First-principles data

C21H16O2S (space group P1, triclinic) was studied in r2SCAN+rVV10, where its electron mass (at 27° from a) equals 7.1 m_e, its electron mass (at 19° from [1−11]) equals 21 m_e and its electron mass (at 12° from [011]) equals 41 m_e.
BrIn5S5 (space group Pmn21, orthorhombic) was studied in DFT-r2SCAN, where its electron mass (along a) equals 0.36 m_e, its electron mass (along c) equals 0.60 m_e and its electron mass (along b) equals 1.0 m_e.
Within r2SCAN+rVV10, CsLi2AcBi2 (space group P-3m1) is found to have an electron mass (in the ab plane) of 0.38 m_e and an electron mass (along c) of 1.5 m_e.
Within DFT-r2SCAN, ErIK2O6 (space group R-3m, rhombohedral) is found to have an electron mass (in the ab plane) of 1.1 m_e and an electron mass (along c) of 0.60 m_e.
CH6O8P2Pu (space group P21/c, monoclinic) was studied in r2SCAN+rVV10, where its electron mass (at 10° from c) equals 28 m_e.
Within r2SCAN+rVV10, As3Ba3OTa (space group Pnma, orthorhombic) is found to have an electron mass (along a) of 0.68 m_e, an electron mass (along b) of 0.78 m_e and an electron mass (along c) of 1.6 m_e.
Cl6TlVY (space group P-31c, trigonal) was studied in r2SCAN+U+rVV10, where its electron mass (in the ab plane) equals 3.0 m_e and its electron mass (along c) equals 2.9 m_e.
Within r2SCAN+U, Fe3Cm(BO3)4 (space group R32, rhombohedral) is found to have an electron mass (in the ab plane) of 39 m_e and an electron mass (along c) of 42 m_e.
Within DFT-r2SCAN, Ca11Mn2N10 (space group Cm, monoclinic) is found to have an electron mass (along b) of 3.2 m_e and an electron mass (along a) of 3.3 m_e.
C9H14N4O (space group P-1, triclinic) was studied in r2SCAN+rVV10, where its electron mass (at 6° from a) equals 4.1 m_e and its electron mass (at 11° from b) equals 13 m_e.
Within r2SCAN+rVV10, BaHgI2O2Pb (space group Cm, monoclinic) is found to have an electron mass (at 8° from the normal to the ab plane) of 0.67 m_e, an electron mass (along b) of 0.73 m_e and an electron mass (at 8° from a) of 1.3 m_e.
Within DFT-r2SCAN, F6HgRhTl (space group P312, trigonal) is found to have an electron mass (in the ab plane) of 2.5 m_e and an electron mass (along c) of 1.7 m_e.
Within r2SCAN+rVV10, Rb3NdHo2Te6 (space group C2/m) is found to have an electron mass (along b) of 0.42 m_e, an electron mass (along a) of 0.42 m_e and an electron mass (normal to the ab plane) of 0.72 m_e.
ordered Mg0.5Cd0.5Te (space group P3m1, trigonal) was studied in r2SCAN+rVV10, where its electron mass (in the ab plane) equals 0.29 m_e and its electron mass (along c) equals 0.46 m_e.
Br3CsTl (space group R-3, rhombohedral) was studied in r2SCAN+rVV10, where its electron mass (in the ab plane) equals 0.26 m_e and its electron mass (along c) equals 0.42 m_e.
Within DFT-r2SCAN, CeHN3Th (space group P3m1, trigonal) is found to have an electron mass (in the ab plane) of 39 m_e and an electron mass (along c) of 6.0 m_e.
Within r2SCAN+U, CdF6NiRh (space group P-31c, trigonal) is found to have an electron mass (in the ab plane) of 4.3 m_e and an electron mass (along c) of 3.7 m_e.
CdNa2O2 (space group P21/c, monoclinic) was studied in DFT-r2SCAN, where its electron mass (at 21° from [101]) equals 0.29 m_e, its electron mass (along b) equals 0.39 m_e and its electron mass (along [10−1]) equals 0.40 m_e.
LiCm(CO3)2 (space group C2/c, monoclinic) was studied in DFT-r2SCAN, where its electron mass (at 12° from the normal to the bc plane) equals 13 m_e, its electron mass (along b) equals 16 m_e and its electron mass (at 12° from c) equals 20 m_e.
Bi2Li8Po (space group Immm, orthorhombic) was studied in DFT-r2SCAN, where its electron mass (along a) equals 0.29 m_e, its electron mass (along c) equals 0.33 m_e and its electron mass (along b) equals 0.77 m_e.
Within DFT-r2SCAN, AgO4Te (space group P21/c, monoclinic) is found to have an electron mass (at 12° from [10−1]) of 0.66 m_e, an electron mass (at 9° from [101]) of 1.1 m_e and an electron mass (along b) of 1.6 m_e.
CuF6Pd2 (space group P42/mnm, tetragonal) was studied in DFT-r2SCAN, where its electron mass (in the ab plane) equals 2.5 m_e and its electron mass (along c) equals 21 m_e.
CaK2PaS4 (space group P2/m, monoclinic) was studied in r2SCAN+rVV10, where its electron mass (at 2° from [101]) equals 2.5 m_e, its electron mass (along b) equals 3.5 m_e and its electron mass (at 2° from [10−1]) equals 12 m_e.
Within r2SCAN+U, GaMoO6Sr2 (space group P21/c, monoclinic) is found to have an electron mass (along b) of 1.1 m_e, an electron mass (along a) of 1.3 m_e and an electron mass (normal to the ab plane) of 16 m_e.
Al4FeO7 (space group Cmcm, orthorhombic) was studied in r2SCAN+U, where its electron mass (along c) equals 0.45 m_e, its electron mass (along b) equals 0.46 m_e and its electron mass (along a) equals 0.48 m_e.
Within r2SCAN+U, BaO8V4 (space group C2/m, monoclinic) is found to have an electron mass (along a) of 2.0 m_e and an electron mass (along b) of 5.1 m_e.
F6NaW (space group P-1, triclinic) was studied in r2SCAN+U+rVV10, where its electron mass (at 17° from c) equals 23 m_e and its electron mass (at 23° from [111]) equals 27 m_e.
Within r2SCAN+rVV10, Bi2Sn2Te5 (space group P-3m1, trigonal) is found to have an electron mass (in the ab plane) of 0.16 m_e and an electron mass (along c) of 0.65 m_e.
Within r2SCAN+U+rVV10, Cl12Mn5Na (space group C2/m, monoclinic) is found to have an electron mass (along a) of 2.6 m_e and an electron mass (along b) of 6.5 m_e.
LiSr3OsO6 (space group R-3c) was studied in DFT-r2SCAN, where its electron mass (in the ab plane) equals 4.1 m_e and its electron mass (along c) equals 3.8 m_e.
Cl2FeO2Sn2 (space group C2/m, monoclinic) was studied in r2SCAN+U+rVV10, where its electron mass (at 12° from a) equals 0.23 m_e, its electron mass (along b) equals 0.63 m_e and its electron mass (at 12° from the normal to the ab plane) equals 1.7 m_e.
Na2O6SnTe (space group P-31c, trigonal) was studied in DFT-r2SCAN, where its electron mass (in the ab plane) equals 0.39 m_e and its electron mass (along c) equals 0.56 m_e.